We ran r²SCAN on C₃Ge₂N₃Zr₈ (P-3m1) and found that its mean Bader basin volume (Zr) is 12.6 Å³, its mean Bader basin volume (Ge) is 23.9 Å³, its mean Bader basin volume (C) is 14.3 Å³ and its mean Bader basin volume (N) is 12.9 Å³.
When Eu4OCl6 (P63mc) is calculated with r²SCAN+rVV10, the mean Bader basin volume (Eu) is 19.5 Å³, the mean Bader basin volume (O) is 14.4 Å³ and the mean Bader basin volume (Cl) is 28.8 Å³.